Computed values

Compound  Space group  System  Functional  Remark  Result
A15 Nb$_3$Sb  -  neutral vacancy on the niobium sublattice (V$_{\mathrm{Nb}}$), 32-atom supercell, Sb-rich conditions  DFT (r2SCAN)  -  defect formation enthalpy ΔH$_f$ 2.10 eV
Hf$_3$Ta$_4$NbC$_8$  Cm, no. 8  substitutional nitrogen impurity at the carbon site (N$_{\mathrm{C}}$) (site 2 of 8), site fraction 1/24  hybrid DFT (HSE06)  -  electronic density of states near the Fermi level (within about 0.4 eV) 0.230 states/eV per atom
In$_2$CuGa  P4/mmm, no. 123  -  mBEEF  doubtful: it includes the strain energy of another functional's geometry  energy of mixing ΔE$_{mix}$ (reference states: In$_3$Ga and Cu$_3$Ga, both in space group Pm$\bar{3}$m) 162.9 meV/atom
TiAuAl  -  (11-20) film, about 11 Å thick, with Ga for the outermost Al  hybrid DFT (HSE06)  -  electronic density of states near the Fermi level (within about 0.2 eV) 0.341 states/eV per atom; spin polarization ratio near the Fermi energy -8.82 %; largest atomic spin magnetic moment 1.094 μ_B
Hf$_4$FePt  P4/mcc, no. 124  neutral oxygen interstitial (O$_{\mathrm{i}}$), supercell of 24 atoms  DFT-PBEsol  -  electronic density of states near the Fermi level (within about 0.4 eV) 0.988 states/eV per atom
Sr2MgRh4Ge3  C222  Al substituting for Ge (4-fold site), 1 in 9  PET-OMat-S (machine-learned potential)  -  substitutional energy -0.03 eV
In$_3$GaNAs$_3$  Cm, no. 8  -  hybrid DFT (HSE06)  doubtful: it includes the strain energy of another functional's geometry  formation energy per atom -0.15 eV/atom
LaY$_3$Po$_4$  Pm$\bar{3}$m, no. 221  -  DFT (r2SCAN)  doubtful: the cell and its end members may not have kept one structure  energy of mixing ΔE$_{mix}$ (reference states: LaPo and YPo, both in space group Fm$\bar{3}$m) 22.38 meV/atom
Hf2VS3Se3  Cm  sheet, 1 layer  rVV10  -  electronic density of states near the Fermi level (within about 0.2 eV) 0.516 states/eV per atom; spin polarization ratio near the Fermi energy 88.58 %; largest atomic spin magnetic moment 1.129 μ_B
In$_7$GaAs$_5$Sb$_3$  Pm, no. 6  neutral vacancy on the indium sublattice (V$_{\mathrm{In}}$) (site 7 of 7), 32-atom cell, μ$_i$ = μ$_i$(pure element)  DFT-PBEsol  -  defect formation enthalpy ΔH$_f$ 2.28 eV
Co$_2$Pt$_3$Cu  P4/mmm, no. 123  (101) face, 10.4 Å thick film  HSE12  doubtful: it includes the strain energy of another functional's geometry  specific surface energy 1.84 J/m^2
RbCaH$_3$  Pm$\bar{3}$m, no. 221  substitutional silver impurity at the calcium site (Ag$_{\mathrm{Ca}}$), site fraction 1/8  PET-OMat-S (machine-learned potential)  -  substitutional energy 3.48 eV
TaNb3C2  Pmn21  (100) surface, 4.6 Å film  PET-MAD-S 1.6 (machine-learned potential)  -  specific surface energy 3.29 J/m^2
Rh5CuAl4  P4/mmm  neutral Al-on-Cu antisite, 40-atom cell  DFT (r2SCAN)  -  electronic density of states near the Fermi level (within about 0.4 eV) 0.270 states/eV per atom
Ca4MgS5  Immm  neutral Ca vacancy (site 2 of 2), 30-atom cell, from the pure elements  DFT (r2SCAN)  -  defect formation enthalpy ΔH$_f$ 8.14 eV
Sr$_3$SbBr$_3$  Pm$\bar{3}$m, no. 221  neutral vacancy on the strontium sublattice (V$_{\mathrm{Sr}}$), 28-atom cell, μ$_i$ = μ$_i$(pure element)  AM05  doubtful: it includes the strain energy of another functional's geometry  defect formation enthalpy ΔH$_f$ 4.38 eV
Ca6Ag5PdAl9  Cm  close pair  DFT-PBEsol  -  electronic density of states near the Fermi level (within about 0.4 eV) 0.473 states/eV per atom
ScNbSi  I4/mmm, no. 139  (100) face, 7.7 Å thick film  HISS  -  E$_{vac}$ − E$_F$ 3.58 eV
BaNiGa2  Cmcm  (001) surface, 14.1 Å film  DFT (r2SCAN)  -  E$_{vac}$ − E$_F$ 3.11 eV
In$_3$AlN$_2$P$_2$  Amm2, no. 38  neutral vacancy on the nitrogen sublattice (V$_{\mathrm{N}}$) (next to 4 In), 32-atom cell, μ$_i$ = μ$_i$(pure element)  DFT (r2SCAN)  -  defect formation enthalpy ΔH$_f$ 0.94 eV
SrCaRuH$_6$  F$\bar{4}$3m, no. 216  -  DFT (r2SCAN)  -  conduction-band effective mass 0.70 m_e
TaWMo  -  (100) surface slab, ~13 Å thick, outermost Mo replaced by Co  DFT-PBEsol  -  electronic density of states near the Fermi level (within about 0.2 eV) 0.878 states/eV per atom
Pd$_5$Zn$_2$Si  Pbam, no. 55  (100) face, 10.7 Å thick film  r²SCAN+D3(BJ)  -  electronic density of states near the Fermi level (within about 0.2 eV) 0.288 states/eV per atom
La2IrSn8  Cmmm  -  DFT (r2SCAN)  -  lattice parameter a 6.743 Å; b 6.744 Å; unit cell dimension c 12.48 Å